{"formula": "O on S's site in free-standing monolayer MoS2 (2H) under 2% biaxial tension", "xc": "HSE06", "remark": "not checked against measurements", "neutral formation energy with elemental references O₂ gas and α-sulfur [eV]": -0.75}
{"formula": "pseudomorphic Al₀.₂₅Ga₀.₇₅N layer on a GaN(0001) substrate", "case": "Al atom (bonded to 3 N at 1.85 Å; 2.1 Å from the defect's centre; 1.2 Å into the Al0.25Ga0.75N from the interface at the N face (000-1) of GaN) at an N vacancy (charge +1; 0.9 Å into the GaN from the interface at the N face (000-1) of GaN) in a stack", "xc": "PBEsol ΔSCF on HSE06 geometries", "remark": "atoms' shifts narrowly missed their lab check; one small model of the interface; the alloy is an ordered stand-in; the frozen core made Al's shifts 12% off in test molecules", "Al 2p core-level shift relative to the mean binding energy inside defect-free Al₀.₂₅Ga₀.₇₅N [eV]": 0.75, "Al 2p core-level shift in the initial-state approximation, relative to the average for atoms inside the Al₀.₂₅Ga₀.₇₅N in the absence of the defect [eV]": 1.07, "final-state shift ΔE_fin(Al 2p) relative to the defect-free Al₀.₂₅Ga₀.₇₅N interior mean [eV]": -0.32}
{"formula": "β-Si3N4(0001) with 6.0 NH2 and 6.0 NH per nm²", "case": "band of the rock of CH3 bonded to N (the 4th highest in wavenumber of 4 such; one mode per cell) at the reacting site after the step N-H* + SiMe3(NMe2) → N-SiMe2(NMe2)* + CH4, 1.5 nm² cell", "xc": "rev-vdW-DF2", "remark": "such values missed their lab check in r2SCAN+rVV10; the product may have lower forms", "vibrational frequency in the harmonic approximation [cm-1]": 1046}
{"formula": "dissociative electron attachment to gas-phase ZrCl₃ yielding Cl⁻ and ZrCl₂", "xc": "r2SCAN-D4//ωB97X-D3(BJ)", "remark": "not checked against measurements", "thermodynamic threshold energy at 0 K [eV]": 1.72}